{"compound": "NaMgBiI6", "space_group": "P312", "method": "PBEsol", "elastic stiffness coefficient c33 [GPa]": 18.80, "elastic stiffness coefficient c44 [GPa]": 5.08, "Hill-averaged Poisson ratio": 0.319, "longitudinal wave speed cL in a polycrystal [km s⁻¹]": 2.191, "shear sound speed (polycrystalline) [km s⁻¹]": 1.130, "Debye temperature from elastic constants [K]": 111.5}